Q: What does r²SCAN+rVV10 give for the band of the Ge-Si stretch of SiH2 bonded to Cl and Ge (one mode per cell) at the reacting site after the step SiH3Cl(g) → SiH2Cl* + H* (at neighbouring atoms of two dimers in one row (bare Si and bare Ge)) on pristine Si(001)(2×1) (in-plane cell area of 2.4 nm²) (remark: not checked against measurements; the product may have lower forms)?
A: The infrared intensity per cell for polarization perpendicular to the surface is 0.2 km/mol.